We ran r2SCAN on gold substituting for palladium (AuPd) (site 2 of 3) in rhombohedral Pd4 Y3 in No. 148 (6.25% Au) and found that its lattice parameter a is 13.25 Å, its c-axis length is 5.731 Å, its mean dopant-site bond length (CN = 8) is 2.981 Å and its volumetric strain based on volume per atom is 0.565 %.